Calculated properties

Formula	Space group	System	Method	Remark	Result
MoC	P-6m2	Sn migration by the vacancy mechanism, on Mo's site, paired with a vacancy of Mo	r2SCAN meta-GGA	-	Bader charge of Sn in the lowest-energy configuration 0.85 e; μ(Sn) in the lowest-energy state 0 μB; defect relaxation volume in the ground state 0.4 Å3; shortest Sn-C distance in the lowest-energy state 2.32 Å; shortest Sn-Mo distance in the lowest-energy state 2.77 Å
reaction 5 Ti(N(CH₃)₂)4(g) + 2 Si₂Cl₆(g) → Ti₅Si₄(s) + 20 CH₃NCH₂(g) + 4 H₂(g) + 12 HCl(g)	-	-	CCSD(T) with measured sublimation enthalpies and rev-vdW-DF2's formation energy of the solid	-	ΔH_r at 298 K 30.71 eV
Al₄AsSb₃	P4̄3m, cubic	boron atom occupying an aluminum lattice site (B(Al)), ordered alloy, chemical potentials referenced to the elemental phases	rev-vdW-DF2 with HSE06 band edges	not checked against measurements	defect formation energy at mid-gap 1.84 eV; q minimizing the formation energy E_f(q) at E_F = E_g/2 above the VBM 0.00 e
diamond-cubic germanium	Fd3̄m, cubic	indium-nitrogen pair (In(Ge)–N(Ge)), at the measured lattice, charge -1, spin 1/2, about C3v symmetry, nucleus: Ge with 4 Ge at 2.45 to 2.46 Å, 9.72 Å from the atom with the most spin, mean of 3 alike	HSE06 hybrid DFT	the cell is far too small for this state; sensitive to the k-mesh; rough, as it's sensitive to the k-mesh; the isotropic part lacks core polarization	smallest-magnitude principal value of the ⁷³Ge hyperfine tensor -6.66 MHz; germanium-73 hyperfine tensor eigenvalue with the middle absolute value -6.66 MHz; principal component of A(⁷³Ge) with the largest absolute value -7.06 MHz
reaction Al(CH3CH(CH2)CH3)3Cl* + ZrCpCl2* → Al(CH3CH(CH2)CH3)2Cl* + Zr(CH3CH(CH2)CH3)CpCl2* on Al-terminated D023-ZrAl3(110)	-	-	harmonic transition-state theory on optB88-vdW//rev-vdW-DF2	the same calculation in rev-vdW-DF2 missed its lab check on barriers	log10(k_f/s⁻¹) at 200 °C, per site at unit coverages -4.2; log10(k_f/s⁻¹) at 300 °C, per site at unit coverages -1.5; log10(k_f/s⁻¹) at 400 °C, per site at unit coverages 0.5; lg(k_rev/s⁻¹) at 300 °C, site-normalised, unit coverages 2.9
bare TiN(100)	-	Cl atom (bonded to Ti of the surface) of reacted SiMeCl3 (split into CH3Cl2Si (on Ti) and Cl (on Ti)), coverage 0.86 per nm²	PBEsol ΔSCF on r2SCAN+rVV10 geometries	its lab check passed, but had no case like this; other products may be lower	Cl 2p3/2 binding energy (referenced to the Fermi level, calibrated to one measured line) 198.03 eV
Si dangling bond back-bonded to three O atoms near the interface of SiO₂ on Si₀.₅Ge₀.₅(001) strained to Si	-	3.6 Å into the amorphous SiO2 from interface 2, total charge 0, reaction: Si-Cl + H2O → Si-OH + HCl	r2SCAN + harmonic transition-state theory	one path at one site in one model; only H's modes are counted, with one too many at the saddle; no tunnelling; not checked against measurements	reverse H/D kinetic isotope effect at 125 °C 0.4; reverse H/D kinetic isotope effect at 400 °C 0.6
an extra O atom in amorphous NbN	-	mean over cells	r2SCAN on a learned potential's geometries	a learned potential made the glass	mean jump length along the easiest percolating path 1.3 Å
Ti-N scission by HF₂⁻ at an oxidized Ti nitride surface (aqueous, cluster model TiF₃-NH₂)	-	explicit solvation by 3 further H2O, 1 mol dm⁻³ etchant, mechanism in which the metal first coordinates the new ligand	LC-ωPBE-D3(BJ)/SMD//B3LYP-D4	this method missed its lab check; the change with temperature is unreliable; another path, with a much lower barrier, may be taken instead; the metal has fewer neighbors than in many solids, so may react far more easily than its film; the metal may hold too few waters; ωB97M-V's barriers on metals are below measured ones	log10 of the pseudo-first-order Eyring rate constant per bond in s⁻¹ at 80 °C and 1 mol/L etchant 5.4
amorphous SiO2 with 4.1 OH per nm²	-	band of the Si-O stretch of OH bonded to Si (the higher in wavenumber of 2 such; one mode per cell) at the reacting site before the step O-H* + O-HfI3* → (O)2HfI2* + HI (earlier: HfI4 binds at O-H and loses I as HI), 1.5 nm² cell	rev-vdW-DF2	not checked against measurements; one small patch, and a learned potential made the glass	IR intensity per cell from the dynamic dipole normal to the surface 26 km/mol
β-Si₃N₄(0001) slab capped with 6.0 OH/nm² and 6.0 NH/nm²	-	etch step (*N)2(*NH)Si(OH) + HF(g) + NH3(g) → (*N)2(*NH)SiF + H2O(g) + NH3(g) (HF replacing OH, with NH3 as the proton's relay), simulation cell of 1.50 nm²	RPBE//r2SCAN+rVV10	r2SCAN+rVV10 missed its lab check on barriers; a higher saddle may lie on the way; a lower path may exist; a proton is already shared or passed in the adsorbed state; the saddle covers only a later part of the step; the surface is metastable, as it has a lower form	activation energy from the adsorbed state 1.56 eV
monoclinic hafnia	P2₁/c, monoclinic	sulfur-oxygen pair (S(O)–Oᵢ), minimum-energy configuration at every charge state	DD-r2SCAN	not checked against measurements	defect relaxation volume in charge state -2 at E_F = E_VBM 10.3 Å3; relaxation volume of the defect with charge -2, electron chemical potential at the CBM 7.8 Å3; rate of change of the formation energy with equibiaxial tensile strain in (001), charge -2, Fermi level at the top of the valence band -196 meV/%; formation energy change per unit tensile strain under [100] uniaxial stress, q = -2, E_F at the valence band maximum -82 meV/%
hydroxylated β-Ga2O3(010), with 5.8 terminal OH and 5.8 bridging OH per nm²	-	reaction O-Sn(OMe)3* + H2O → O-Sn(OH)(OMe)2* + MeOH (co-reactant's ligand exchange; following O-H* + Sn(OMe)4 → O-Sn(OMe)3* + MeOH; the grafted Sn is bonded to two O and one OH of the surface), 1.37 nm² cell	transition-state theory on r2SCAN+rVV10	this method missed its lab check on barriers	log k (base 10, s⁻¹) referenced to the adsorbed state, T = 300 °C 3.5; log k (base 10, s⁻¹) referenced to the adsorbed state, T = 400 °C 4.8
Ni located at the Σ5 (001) twist grain boundary of bcc Mo	-	areal solute density 1/0.99 nm⁻²	r2SCAN meta-GGA	only its sign was checked against measurements	Rice-Wang strengthening energy per solute atom (positive = strengthening, negative = embrittling), solute left at its as-cleaved site 0.00 eV; W_sep(segregated) − W_sep(clean), as-cleaved solute position 0.00 J/m²
Cu	Fm-3m	Zr-Cl pair (Zr on Cu's site and Cl on Cu's site), 108-site supercell, 4.59 Å apart, on lattice sites 4.37 Å apart, sharing 2 host neighbours	r2SCAN meta-GGA	-	relaxation volume difference ΔΩ_rel (pair minus sum of isolated defects) 0.5 Å3; maximum host-atom displacement 0.12 Å; net Bader charge of zirconium 1.51 e; minimum Zr-Cu distance 2.62 Å; offset Δr(Zr) from the lattice site 0.02 Å; net Bader charge of chlorine -0.61 e
gaseous Mn(CF3)(CO)4	-	name: tetracarbonyl(trifluoromethyl)manganese	r2SCAN-D4//ωB97X-D3(BJ)	not checked against measurements; a ground state's spin is unsure	AIE 8.88 eV
interstitial C near the interface of HfO2/SiO2 on Si(001) (model 2)	-	0.1 Å into the amorphous SiO2 from interface 3, the second interface of SiO2 with HfO2, bonded to 2 O + 1 Si at charge +2, bonded to 1 Hf + 1 O + 1 Si at charge -1	HSE06 hybrid DFT	one site in one model; a metastable level; includes a wider rearrangement of the stack; not converged with the cell's size; this method missed its lab check; includes rebonding	configuration coordinate displacement ΔQ for the +1/0 transition 23.7 amu^½ Å
CaMgSi₂O₆ glass	-	reaction Si-O + NH3 → Si-NH2 + H-O of one molecule with one Si-O bond, at one 1.6 Å bond picked as typical, with the attacked Si bonded to 4 O, and the leaving O to 1 Si, 1 Mg and 1 Ca at angles of 118° and 144° to the bond	PBE0-D3(BJ) on r2SCAN+rVV10 geometries	a learned potential made the glass; leaves out any barrier to the bond's final parting	calculated transition-state band gap at Γ 5.75 eV
c-boron arsenide	-	bismuth atom occupying a boron lattice site (Bi(B)), M_tot = 0 μ_B at q = +2, M_tot = 1 μ_B at q = +1	HISS	this method missed its lab check	charge-state transition level (2+/+) referenced to the VBM 0.92 eV; charge-state transition level (2+/+) under the CBM 1.23 eV
(101̄4)-oriented MgCl₂ surface	-	reaction Mg* + 2 Cl* + CH3SH(g) → Mg vacancy + MgCl(SCH3)(g) + HCl(g) at a top Mg atom (originally bonded to 5 Cl), surface area of 1.56 nm² per cell	r2SCAN+rVV10	this method missed its lab check on which materials etch	overall ΔE per removed atom 4.29 eV
adsorbed cyclo[CH₂CH₂CH₂CH₂CH₂] on TiSi₂(131) in the C54 structure with Si/Ti termination (lattice axes ordered a < b < c)	-	-	detailed balance with unit sticking on r2SCAN+rVV10//rev-vdW-DF2	the same calculation in rev-vdW-DF2 missed its lab check on binding energies	base-10 logarithm of the desorption rate constant in s⁻¹ at 200 °C 8.3; base-10 logarithm of the desorption rate constant in s⁻¹ at 300 °C 9.7; base-10 logarithm of the desorption rate constant in s⁻¹ at 400 °C 10.7
zinc-blende silicon carbide	-	chlorine atom occupying a carbon lattice site (Cl(C)), q = +2, 1 unpaired spin, without phonon-carrier scattering	HSE06 (partly with r2SCAN force constants) + T-matrix and Boltzmann transport	the same calculation in r2SCAN missed its lab check on dopants that give free carriers; the defect's scattering is probably a little low; leaves out scattering by the defect's spin or reorientation; may not be converged in the phonon mesh; from a small supercell, whose images affect the defect strongly	defect concentration at which κ_latt(300 K) is 10% below its defect-free value 3.7e+18 per cm³; defect concentration at which κ_latt(300 K) is 50% below its defect-free value 7.8e+19 per cm³
B-niobium(V) oxide	C2/c, monoclinic	nickel atom occupying a niobium lattice site (Ni(Nb))	r2SCAN with HSE06 band edges	less sure for a partly filled d or f shell; a charge may not be stable; the host's gap is unsure; this method missed its lab check	charge-state transition level (-/2-) referenced to the VBM 1.79 eV; charge-state transition level (-/2-) under the CBM 2.27 eV; charge-state transition level (2-/3-) referenced to the VBM 1.97 eV; charge-state transition level (2-/3-) under the CBM 2.09 eV
SiHCl₃* → SiHCl₂* + Cl* on Co-precovered, Si-terminated CoSi₂(111) (5.4 Co/nm²)	-	in-plane cell area 1.12 nm²	RPBE//rev-vdW-DF2	not checked against measurements; it may split as it lands	reaction energy with each species adsorbed separately -1.51 eV